DFT results

Compound & Functional & Shear modulus (VRH average) [GPa] & Hill-averaged Young's modulus [GPa] & E − EWZ [meV atom⁻¹] & ν (Hill average) & Vickers hardness (empirical model) [GPa] & Polycrystalline longitudinal sound velocity [km s⁻¹] & lab value \\
\hline
cubic InN & GFN1-xTB (tight binding) & 30.51 & 80.91 & -9.45 & 0.326 & 4.606 & 4.388 & InN (P63mc): Vickers hardness 11.2 GPa \\